DFT results

One CO2 molecule in methyl-terminated OSG (SiCOH) with Me/Si = 1.0 (Si$_{22}$C$_{22}$O$_{33}$H$_{66}$ cell) was studied in transition-state theory on r²SCAN on r²SCAN+rVV10 geometries (remark: not checked against measurements; the glass is a bond-switching model; uncertain by an order of magnitude or more; a real film may be far more permeable; in some cells a lower path may be missing, or one of the path's saddles is unconfirmed, so the barrier may be too low, or the gas only turns or shifts at the saddle), where its median log10 gas permeability over 5 cells (mol·m⁻¹·s⁻¹·Pa⁻¹, dilute limit, 25 °C) equals -20.8, its median log10 gas permeability over 5 cells (mol·m⁻¹·s⁻¹·Pa⁻¹, dilute limit, 200 °C) equals -18.6 and its median log10 gas permeability over 5 cells (mol·m⁻¹·s⁻¹·Pa⁻¹, dilute limit, 400 °C) equals -17.4.
One CO2 molecule in amorphous Si$_{42}$C$_{10}$O$_{64}$ cell representing H-free SiOC with 9 at.% C was studied in transition-state theory on PBE0-D3(BJ) on r²SCAN+rVV10 geometries (remark: not checked against measurements; the glass is a bond-switching model; for the intact gas, which may also react with the glass; uncertain by an order of magnitude or more; a real film may be far more permeable; in some cells one of the path's saddles is unconfirmed, so the barrier may be too low), where its median log10 gas permeability over 5 cells (mol·m⁻¹·s⁻¹·Pa⁻¹, dilute limit, 200 °C) equals -20.6, its median log10 gas permeability over 5 cells (mol·m⁻¹·s⁻¹·Pa⁻¹, dilute limit, 400 °C) equals -19.0 and its median log10 gas permeability over 5 cells (mol·m⁻¹·s⁻¹·Pa⁻¹, dilute limit, 900 °C) equals -17.3.
Within transition-state theory on r²SCAN+rVV10, one He atom in amorphous AlN (at one cell's bottleneck, in a ring of 4 Al and 4 N atoms, centred 1.69 Å from the nearest atom of the undisturbed glass, closest contact He to Al 1.80 Å) (remark: not checked against measurements; a learned potential made the glass; bonds of the glass change; counted from a lower form of the glass; uncertain by an order of magnitude or more; a real film may be far more permeable) is found to have a base-10 logarithm of the gas permeability of that cell in mol/(m·s·Pa) at 25 °C in the dilute limit of -55.0, a base-10 logarithm of the gas permeability of that cell in mol/(m·s·Pa) at 200 °C in the dilute limit of -39.6 and a base-10 logarithm of the gas permeability of that cell in mol/(m·s·Pa) at 400 °C in the dilute limit of -31.8.
One triplet O2 molecule in amorphous SiBCN with 8% H (modelled as Si28B24N54C8H10) was studied in transition-state theory on rev-vdW-DF2 on r²SCAN+rVV10 geometries (remark: not checked against measurements; the glass is a bond-switching model; the search can miss sites where the gas takes an electron or reacts; may hold only below about 10^5 Pa; for the intact gas, which may also react with the glass; may be too low, as a cell with no path isn't counted; uncertain by an order of magnitude or more; a real film may be far more permeable; in some cells another electronic state may be lower, or the gas reacts beyond the saddle, or counted from a lower form of the glass, or the gas is partly an ion, which semilocal DFT favours, or some of the gas's spin passes to the glass), where its median log10 gas permeability over 4 cells (mol·m⁻¹·s⁻¹·Pa⁻¹, dilute limit, 25 °C) equals -35.7.
Within transition-state theory on r²SCAN+rVV10, one Kr atom in amorphous SiO2 (at one cell's bottleneck, in a ring of 9 Si and 9 O atoms, centred 2.18 Å from the nearest atom of the undisturbed glass, closest contact Kr to O 2.70 Å) (remark: not checked against measurements; a learned potential made the glass; uncertain by an order of magnitude or more) is found to have a base-10 logarithm of the gas permeability of that cell in mol/(m·s·Pa) at 200 °C in the dilute limit of -31.9, a base-10 logarithm of the gas permeability of that cell in mol/(m·s·Pa) at 400 °C in the dilute limit of -26.6 and a base-10 logarithm of the gas permeability of that cell in mol/(m·s·Pa) at 900 °C in the dilute limit of -21.3.
Within transition-state theory on r²SCAN+rVV10, one HF molecule in hydrogenated amorphous silicon, with 10% H (modelled as H12Si108) (at one cell's bottleneck, in a ring of 7 Si atoms, centred 1.93 Å from the nearest atom of the undisturbed glass, closest contact H to Si 1.87 Å) (remark: not checked against measurements; a learned potential made the glass; for the intact gas, which may also react with the glass; uncertain by an order of magnitude or more; a real film may be far more permeable) is found to have a base-10 logarithm of the gas permeability of that cell in mol/(m·s·Pa) at 25 °C in the dilute limit of -56.5, a base-10 logarithm of the gas permeability of that cell in mol/(m·s·Pa) at 200 °C in the dilute limit of -41.1 and a base-10 logarithm of the gas permeability of that cell in mol/(m·s·Pa) at 400 °C in the dilute limit of -33.3.
One He atom in a-HfSiO$_{4}$ (single-cell bottleneck in a ring containing 3 hafnium, 4 silicon and 7 oxygen atoms, center-to-nearest-atom distance 1.92 Å in the pristine glass, closest approach 2.16 Å between He and O) was studied in transition-state theory on r²SCAN+rVV10 (remark: not checked against measurements; a learned potential made the glass; uncertain by an order of magnitude or more; a real film may be far more permeable), where its base-10 logarithm of the gas permeability of that cell in mol/(m·s·Pa) at 25 °C in the dilute limit equals -26.0, its base-10 logarithm of the gas permeability of that cell in mol/(m·s·Pa) at 200 °C in the dilute limit equals -21.3, its base-10 logarithm of the gas permeability of that cell in mol/(m·s·Pa) at 400 °C in the dilute limit equals -19.0 and its base-10 logarithm of the gas permeability of that cell in mol/(m·s·Pa) at 900 °C in the dilute limit equals -16.6.
Within transition-state theory on r²SCAN+rVV10, one N2 molecule in hybrid organosilica glass (SiCOH) with CH$_{2}$ substituted for one in four bridging oxygens (simulation cell Si$_{32}$C$_{16}$O$_{48}$H$_{32}$) (one cell's bottleneck, ring composition 7 Si, 1 C, 6 O, center 1.53 Å from the nearest unperturbed host atom, shortest guest–host distance 2.38 Å (N–H)) (remark: not checked against measurements; the glass is a bond-switching model; the top is approximate, as no saddle converged; uncertain by an order of magnitude or more; a real film may be far more permeable) is found to have a base-10 logarithm of the gas permeability of that cell in mol/(m·s·Pa) at 25 °C in the dilute limit of -31.5, a base-10 logarithm of the gas permeability of that cell in mol/(m·s·Pa) at 200 °C in the dilute limit of -25.5 and a base-10 logarithm of the gas permeability of that cell in mol/(m·s·Pa) at 400 °C in the dilute limit of -22.3.
One Ne atom in hydrogenated amorphous silicon carbonitride (a-SiCN:H, 39 at.% H, Si$_{36}$N$_{22}$C$_{28}$H$_{54}$ cell) was studied in transition-state theory on r²SCAN+rVV10 (remark: not checked against measurements; the glass is a bond-switching model; uncertain by an order of magnitude or more; a real film may be far more permeable), where its median log10 gas permeability over 5 cells (mol·m⁻¹·s⁻¹·Pa⁻¹, dilute limit, 25 °C) equals -15.6, its median log10 gas permeability over 5 cells (mol·m⁻¹·s⁻¹·Pa⁻¹, dilute limit, 200 °C) equals -14.8 and its median log10 gas permeability over 5 cells (mol·m⁻¹·s⁻¹·Pa⁻¹, dilute limit, 400 °C) equals -14.4.
Within transition-state theory on PBE0-D3(BJ) on r²SCAN+rVV10 geometries, one H2 molecule in amorphous hydrogenated silicon carbide (a-SiC:H) containing 42 at.% hydrogen (Si$_{40}$C$_{44}$H$_{60}$ model) (remark: not checked against measurements; the glass is a bond-switching model; uncertain by an order of magnitude or more; a real film may be far more permeable) is found to have a median log10 gas permeability over 5 cells (mol·m⁻¹·s⁻¹·Pa⁻¹, dilute limit, 25 °C) of -25.1, a median log10 gas permeability over 5 cells (mol·m⁻¹·s⁻¹·Pa⁻¹, dilute limit, 200 °C) of -20.7 and a median log10 gas permeability over 5 cells (mol·m⁻¹·s⁻¹·Pa⁻¹, dilute limit, 400 °C) of -18.4.
Within transition-state theory on PBE0-D3(BJ) on r²SCAN+rVV10 geometries, one Kr atom in PSG with a 1:8 P:Si atomic ratio (modeled as Si$_{32}$P$_{4}$O$_{74}$) (remark: not checked against measurements; the glass is a bond-switching model; uncertain by an order of magnitude or more; a real film may be far more permeable; in some cells the gas only turns or shifts at the saddle, or counted from a lower form of the glass) is found to have a median log10 gas permeability over 5 cells (mol·m⁻¹·s⁻¹·Pa⁻¹, dilute limit, 25 °C) of -40.5, a median log10 gas permeability over 5 cells (mol·m⁻¹·s⁻¹·Pa⁻¹, dilute limit, 200 °C) of -30.8, a median log10 gas permeability over 5 cells (mol·m⁻¹·s⁻¹·Pa⁻¹, dilute limit, 400 °C) of -25.8 and a median log10 gas permeability over 5 cells (mol·m⁻¹·s⁻¹·Pa⁻¹, dilute limit, 900 °C) of -20.9.
Within transition-state theory on PBE0-D3(BJ) on r²SCAN+rVV10 geometries, one H2 molecule in a-HfO$_{2}$ (remark: not checked against measurements; a learned potential made the glass; for the intact gas, which may also react with the glass; uncertain by an order of magnitude or more; a real film may be far more permeable; in some cells the gas reacts beyond the saddle, or a lower path may be missing) is found to have a median log10 gas permeability over 5 cells (mol·m⁻¹·s⁻¹·Pa⁻¹, dilute limit, 25 °C) of -47.3, a median log10 gas permeability over 5 cells (mol·m⁻¹·s⁻¹·Pa⁻¹, dilute limit, 200 °C) of -34.9 and a median log10 gas permeability over 5 cells (mol·m⁻¹·s⁻¹·Pa⁻¹, dilute limit, 400 °C) of -28.7.